DFT results

| Compound | Symmetry | System | Theory | Remark | Result |
|---|---|---|---|---|---|
| gas-phase reaction MoCl5(py) → MoCl5 + pyridine | - | py: pyridine | PBE0-D3(BJ) | - | Mo-N bond length to the leaving ligand in the reactant 2.295 Å; Wiberg-Mayer bond order to the leaving group (total) 0.34; relaxed stretching force constant of the bond being broken 110 N/m; q_Bader(leaving ligand) in the reactant 0.15 e; vertical electronic dissociation energy (unrelaxed fragments) 162 kJ mol⁻¹ |
| Mo(NH)(PF3)2* → Mo(PF3)2* + NH* on the Mo/N-terminated β-Mo2N(001) surface | - | - | rev-vdW-DF2 | this method missed its lab check | activation energy from the adsorbed reactant 0.51 eV |
| CH3CHCH3(ads) → CH3CCH3(ads) + H(ads) on C54-TiSi2(131) (Si/Ti termination, a < b < c) | - | - | r2SCAN+rVV10//rev-vdW-DF2 | the same calculation in rev-vdW-DF2 missed its lab check | activation energy from the adsorbed reactant 0.84 eV |
| GaAs(110) with Ga-OH and As-H surface groups, one on each top Ga and As atom | - | reaction O-H* + Hf(NMe2)4 → O-Hf(NMe2)3* + HNMe2 (first ligand exchange), in-plane supercell area 1.35 nm² | r2SCAN+rVV10 | - | ΔE_ZPE of the intrinsic activation barrier (adsorbed state → TS) -0.06 eV; zero-point vibrational energy (ZPVE) correction to the TS energy, relative to the separated reactants -0.03 eV; zero-point correction to E_ads before reaction 0.02 eV; ZPE correction to the reaction energy, separated reactants → separated products 0.04 eV |
| cyclo[C(C(C)2)CCC(CH3)(O)CHCH] adsorbed on Ru(10-11) | - | - | optB88-vdW//rev-vdW-DF2 | the same calculation in rev-vdW-DF2 missed its lab check | formation energy (gas-phase references: CH4, H2O, H2) 10.63 eV |
| Si(100)-(2×1), with one Cl on each dimer atom | - | etch step (*Si)GeCl3 + *Si-Cl → *Si-*Si + GeCl4(g), where the two that stay were already bonded before the step (GeCl4 leaving, with a neighbour's Cl; once the site has reacted with 2 Cl2; Ge in place of the reacting Si atom), 1.18 nm² cell | HSE06-D3(BJ)//r2SCAN+rVV10 with a ωB97M-V cluster correction | r2SCAN+rVV10 missed its lab check on desorption; a better way to the gas may need less; includes the strain of a crowded layer | desorption energy of the volatile product 0.40 eV |
| a 5-layer stack of WS2 in AbA BcB CaC AcA CaC stacking | - | sites lettered from the bottom, anions in capitals | HSE06-D3(BJ) on r2SCAN+rVV10 geometries | not checked against measurements | electrostatic potential difference (vacuum above minus vacuum below) -98.5 mV; out-of-plane polarization P_2D (positive upward) -0.872 pC/m |
| CH2CHCH2(ads) → CH2CHCH(ads) + H(ads) on NiAl(110) with mixed Al/Ni termination | - | - | harmonic transition-state theory on rev-vdW-DF2 | this method missed its lab check on barriers | log10 of the forward rate constant in s⁻¹ at 200 °C 4.7; log10 of the forward rate constant in s⁻¹ at 300 °C 6.0; log10 of the forward rate constant in s⁻¹ at 400 °C 7.0; log10 of the backward rate constant in site⁻¹ s⁻¹ at 300 °C and unit coverages 6.9 |
| an O vacancy near the interface of amorphous Al2O3 on amorphous InGa3Zn2O8 | - | 0.8 Å into the amorphous InGa3Zn2O8 from interface 2, total charge 0, reaction: the O vacancy + H2 → 2 H on its cations | r2SCAN+rVV10 + transition-state theory with a kT/h prefactor | one path at one site in one model; not checked against measurements | decadic logarithm of the ZPVE-corrected rate constant of the reverse reaction in s⁻¹ at 125 °C -3.8; decadic logarithm of the ZPVE-corrected rate constant of the reverse reaction in s⁻¹ at 400 °C 3.3 |
| amorphous SiO2 with 4.1 OH per nm² | - | reaction O-H* + Ru(EtCp)2 → O-Ru(EtCp)* + EtCpH (Ru(EtCp)2 = bis(ethylcyclopentadienyl)ruthenium) at a full inhibitor layer of bis(dimethylamino)dimethylsilane (bound by SiMe2(NMe2)2 + H* → SiC4H12N* + C2H7N; 2.1 per nm²), 1.45 nm² cell, gas at 10 Pa | transition-state theory on r2SCAN+rVV10 | not checked against measurements; one patch of a glass that a learned potential made; the slab has a lower form; with estimated vibrations | log10(k_des/s⁻¹) of the gaseous product at 250 °C 12.8; log10 of the reactive sticking probability at 250 °C -30.1 |
| MgO | Fm-3m | interstitial H next to interstitial H, charge 0, C3v symmetry, local vibrational mode: the 4th highest of 4, mainly a rattling of the whole H2 molecule | r2SCAN | the structure may be metastable in r2SCAN; the structure changed as it relaxed | ω_harm 1109 cm^-1; harmonic frequency with both H atoms of the defect replaced by D 889 cm^-1; harmonic vibrational wavenumber after ¹⁶O → ¹⁸O isotopic substitution of one O atom near the defect 1097 cm^-1 |
| perovskite-phase BaTiO3 with Ca occupying 7 of the Ba sites in 8 formula units | - | one quasi-random cell, stress-free, space group Pm | r2SCAN+rVV10 | not checked against measurements | maximum deviation of oxygen from its ideal crystallographic position 0.43 Å |
| wurtzite AlN with Be on 8.33% of the cation sites and Ge on 8.33% of the cation sites | - | stress-free, one quasi-random Al40Be4Ge4N48 cell | PBEsol | the same calculation in r2SCAN+rVV10 missed its lab check | thickness coupling coefficient kt² 6.5 % |
| first intermediate in the aqueous cleavage of the Si-O bond of Si(OH)3-OZr(OH)3 (a cluster model of a silicate of Zr) by HF2⁻ | - | 3 further explicit waters, etchant at 1 mol/L, associative path; at this point: adduct | B3LYP-D4/C-PCM | - | r(Si–O_leaving) 1.658 Å; internuclear separation R(Si–F) of the new bond 1.764 Å; angle between the newly bound group and the leaving group at the reaction center 91 deg |
| a rearranged form of amorphous Si3N4 with F and NH, after replacing 3.4 N per nm² by 3 F each | - | 1.16 nm² cell | rev-vdW-DF2//r2SCAN+rVV10 | a rebuilt layer, which a real surface needn't reach; one patch of a glass that a learned potential made | vacuum-level shift ΔE_vac from the unmodified surface, with the slab-interior potential as reference 0.69 eV |
| In-Ga-Zn oxide (amorphous, 4:2:3 metal atomic ratio) | - | O atom (bonded to 2 In and 1 Zn; 2.95 Å from the defect) at an O vacancy holding one H (charge +1; as H on metal; the missing O was bonded to 1 In, 1 Ga and 2 Zn; nearest metals Ga at 1.7 Å, Zn at 2.1 Å, In at 2.5 Å, Zn at 2.8 Å and Zn at 3.5 Å) | r2SCAN | not checked against measurements; a learned potential made the glass; without the cell's charged background, about 0.2 eV higher per unit of positive charge; with the core hole its sign may differ | initial-state contribution to the O 1s binding energy shift from the average over O atoms in the defect-free film -0.24 eV; initial-state O 1s core-level binding energy shift relative to the same atom in the defect-free structure 0.11 eV |